Calculated properties

According to HSE06-D3(BJ)//r2SCAN+rVV10, tetrakis(dimethylamido)hafnium adsorbed on a full inhibitor layer of 1,3-dimethylimidazol-2-ylidene (bound by IMe + H* → C5H9N2*; 0.7 per nm²) on amorphous SiO2 with 4.1 OH per nm² (1.45 nm² cell) (remark: not checked against measurements; includes a rearrangement of the surface; one patch of a glass that a learned potential made; the slab has a lower form) has a molecular ΔE_ads (negative for binding) of -1.32 eV.

At the rev-vdW-DF2//r2SCAN+rVV10 level, tricarbonyl(trimethylenemethane)ruthenium adsorbed on a full inhibitor layer of N,N-dimethylaniline (bound by PhNMe2 → C8H10N* + ½ H2; 1.9 per nm²) on bare ruthenium(0001) (1.57 nm² cell) (remark: not checked against measurements) shows a molecular ΔE_ads (negative for binding) of -0.47 eV.